DFT results

At the r2SCAN level, the Pd<sub>Y</sub> defect in rhombohedral YOF (space group R-3m) shows a Q<sub>Bader</sub>(Pd), q = +1 of 1.46 e, a Q<sub>Bader</sub>(Pd), q = 0 of 1.20 e, a Q<sub>Bader</sub>(Pd), q = -1 of 0.86 e, a Q<sub>Bader</sub>(Pd), q = -2 of 0.51 e and a Q<sub>Bader</sub>(Pd), q = -3 of -0.03 e.